Simulation summary

Calculations on Ni2P2Se3S3 (P1) (at 300 K) with r2SCAN+rVV10 yield a κ_lat of 6.8 W/m·K, a κ_L (isotopically pure) of 6.8 W/m·K, a phonon thermal conductivity for a grain size of 100 nm of 3.6 W/m·K, a lattice contribution to the thermal diffusivity of 3.7 mm²/s, a volumetric specific heat at constant volume of 1.83 MJ/(m³ K) and a heat-capacity-weighted anharmonic phonon linewidth as a percentage of frequency of 1.3.

With r2SCAN meta-GGA, we obtain for Sr2Zn2As3 (strontium zinc arsenide) (No. 12) (temperature: 300 K) a κ_lat of 2.2 W/m·K, a κ_L (isotopically pure) of 2.2 W/m·K, a phonon thermal conductivity for a grain size of 100 nm of 1.7 W/m·K, a lattice contribution to the thermal diffusivity of 1.3 mm²/s, a volumetric specific heat at constant volume of 1.66 MJ/(m³ K) and a heat-capacity-weighted anharmonic phonon linewidth as a percentage of frequency of 2.1.

With r2SCAN meta-GGA, we obtain for Li8CeO6 (lithium cerium oxide) (No. 148) (temperature: 300 K) a κ_L,a of 3.1 W/m·K, a κ_ph ∥ b of 3.1 W/m·K and a κ_ph ∥ c of 3.1 W/m·K.

With r2SCAN meta-GGA, we obtain for MgHfN2 (magnesium hafnium nitride) (No. 62) (temperature: 300 K) a κ_L,a of 18 W/m·K, a κ_ph ∥ b of 37 W/m·K and a κ_ph ∥ c of 15 W/m·K.